DFT results

According to r²SCAN, Lu₂HfIr₃Co₃In₃ [Imm2] (remark: not the ground state) has a volume of 16.8 Å³ per atom.

According to HSE06+D3(BJ), HfSeTe [P3m1] ((0001) in-plane biaxial strain of +3%) has a volume of 27.2 Å³ per atom.

At the r2SCAN+D3(BJ) level, AuCuSb₂Se₄ [I4̄] shows a volume of 28.0 Å³ per atom.

According to r2SCAN+rVV10, SNF [P4̄2₁c] (at 1 gigapascals) has a volume of 13.5 Å³ per atom.

According to LDA, Cs2Li2ThO4 [C2/m] has a volume of 16.4 Å³ per atom.

At the HSE06 level, LiN₃ [C2/m] shows a volume of 11.0 Å³ per atom.

At the MACE-MPA-0 (machine-learned potential) level, YLa₂Ga₃ [P4/mmm] shows a volume of 25.4 Å³ per atom.

At the r2SCAN+D3(BJ)-ATM level, Cd₃Zn₃S₂Te₄ [Cm] shows a volume of 28.1 Å³ per atom.

At the SevenNet-0 (machine-learned potential) level, PdAu₂Zn₂ [R3̄m] (at 6 gigapascals) shows a volume of 15.2 Å³ per atom.

According to HSE06, Al₃BP₃Sb [P3m1] (at 6 gigapascals) has a volume of 18.9 Å³ per atom.

According to optB88-vdW, NbMo5PtAg [Pmm2] has a volume of 16.2 Å³ per atom.

According to EAM (force field), CoAgCu3 [R3m] has a volume of 13.0 Å³ per atom.

At the MACE-MPA-0 (machine-learned potential) level, ordered Al₀.₇₅Ga₀.₂₅P₀.₂₅Sb₀.₇₅ [Amm2] shows a volume of 27.4 Å³ per atom.

At the optB88-vdW level, ordered W₀.₅Mo₀.₅SiC₂ [P3m1] (+2% [0001] uniaxial strain) shows a volume of 11.7 Å³ per atom.

At the HSE06 level, KTlO₂ [R3̄m] shows a volume of 15.6 Å³ per atom.

According to r²SCAN, MgLu₂HfO₆ [R3] has a volume of 12.4 Å³ per atom.